DFT results

Y4InGa12 (Im-3m) was studied in r2SCAN meta-GGA, where its ε<sub>2</sub> at 0.5 eV excluding the intraband (Drude) term equals 124, its ε<sub>2</sub> at 0.75 eV excluding the intraband (Drude) term equals 63, its ε<sub>2</sub> at 1 eV excluding the intraband (Drude) term equals 50, its ε<sub>2</sub> at 1.25 eV excluding the intraband (Drude) term equals 49, its ε<sub>2</sub> at 1.5 eV excluding the intraband (Drude) term equals 42 and its ε<sub>2</sub> at 2 eV excluding the intraband (Drude) term equals 35.
Ag2Au4Sn3 (C2/m) was studied in r2SCAN meta-GGA, where its ε<sub>2</sub> at 0.5 eV excluding the intraband (Drude) term equals 36, its ε<sub>2</sub> at 0.75 eV excluding the intraband (Drude) term equals 58, its ε<sub>2</sub> at 1 eV excluding the intraband (Drude) term equals 58, its ε<sub>2</sub> at 1.25 eV excluding the intraband (Drude) term equals 37, its ε<sub>2</sub> at 1.5 eV excluding the intraband (Drude) term equals 25 and its ε<sub>2</sub> at 2 eV excluding the intraband (Drude) term equals 17.
orthorhombic RhSbO<sub>4</sub> (Cmmm, no. 65) was studied in r2SCAN meta-GGA, where its ε<sub>2</sub> at 3 eV excluding the intraband (Drude) term equals 2.2 and its ε<sub>2</sub> at 5 eV excluding the intraband (Drude) term equals 7.1.
orthorhombic Ag<sub>2</sub>SbS<sub>3</sub> (Imm2, no. 44) was studied in r²SCAN+rVV10, where its ε<sub>2</sub> at 3 eV excluding the intraband (Drude) term equals 4.5 and its ε<sub>2</sub> at 5 eV excluding the intraband (Drude) term equals 6.3.
Within r2SCAN meta-GGA, hexagonal CaAu<sub>6</sub>Zn<sub>4</sub> (P-6m2, no. 187) is found to have an ε<sub>2</sub> at 3 eV excluding the intraband (Drude) term of 4.8 and an ε<sub>2</sub> at 5 eV excluding the intraband (Drude) term of 5.1.
Within r2SCAN meta-GGA, trigonal TiV<sub>3</sub>W<sub>2</sub> (P-3m1, no. 164) is found to have an ε<sub>2</sub> at 0.5 eV excluding the intraband (Drude) term of 45, an ε<sub>2</sub> at 0.75 eV excluding the intraband (Drude) term of 52, an ε<sub>2</sub> at 1 eV excluding the intraband (Drude) term of 56, an ε<sub>2</sub> at 1.25 eV excluding the intraband (Drude) term of 54, an ε<sub>2</sub> at 1.5 eV excluding the intraband (Drude) term of 46 and an ε<sub>2</sub> at 2 eV excluding the intraband (Drude) term of 33.
orthorhombic CaYAg<sub>4</sub> (Cmmm, no. 65) was studied in r2SCAN meta-GGA, where its ε<sub>2</sub> at 3 eV excluding the intraband (Drude) term equals 7.6 and its ε<sub>2</sub> at 5 eV excluding the intraband (Drude) term equals 4.8.
Within r2SCAN meta-GGA, Mg2Pd9Zn (P4/mmm) is found to have an ε<sub>2</sub> at 3 eV excluding the intraband (Drude) term of 9.9 and an ε<sub>2</sub> at 5 eV excluding the intraband (Drude) term of 4.6.
Within r2SCAN meta-GGA, hexagonal Ti<sub>2</sub>AlB<sub>6</sub> (P6/mmm, no. 191) is found to have an ε<sub>2</sub> at 0.5 eV excluding the intraband (Drude) term of 17, an ε<sub>2</sub> at 0.75 eV excluding the intraband (Drude) term of 25, an ε<sub>2</sub> at 1 eV excluding the intraband (Drude) term of 32, an ε<sub>2</sub> at 1.25 eV excluding the intraband (Drude) term of 30, an ε<sub>2</sub> at 1.5 eV excluding the intraband (Drude) term of 25 and an ε<sub>2</sub> at 2 eV excluding the intraband (Drude) term of 21.
Within r2SCAN meta-GGA, monoclinic Y<sub>3</sub>Ga<sub>4</sub>Ge<sub>2</sub> (C2/m, no. 12) is found to have an ε<sub>2</sub> at 0.5 eV excluding the intraband (Drude) term of 20, an ε<sub>2</sub> at 0.75 eV excluding the intraband (Drude) term of 11, an ε<sub>2</sub> at 1 eV excluding the intraband (Drude) term of 19, an ε<sub>2</sub> at 1.25 eV excluding the intraband (Drude) term of 24, an ε<sub>2</sub> at 1.5 eV excluding the intraband (Drude) term of 25 and an ε<sub>2</sub> at 2 eV excluding the intraband (Drude) term of 23.
LaGa5 (I4/mmm) was studied in r2SCAN meta-GGA, where its ε<sub>2</sub> at 0.5 eV excluding the intraband (Drude) term equals 68, its ε<sub>2</sub> at 0.75 eV excluding the intraband (Drude) term equals 55, its ε<sub>2</sub> at 1 eV excluding the intraband (Drude) term equals 54, its ε<sub>2</sub> at 1.25 eV excluding the intraband (Drude) term equals 43, its ε<sub>2</sub> at 1.5 eV excluding the intraband (Drude) term equals 40 and its ε<sub>2</sub> at 2 eV excluding the intraband (Drude) term equals 28.
Ag3Au3Ga2 (Cmcm) was studied in r2SCAN meta-GGA, where its ε<sub>2</sub> at 3 eV excluding the intraband (Drude) term equals 6.5 and its ε<sub>2</sub> at 5 eV excluding the intraband (Drude) term equals 4.2.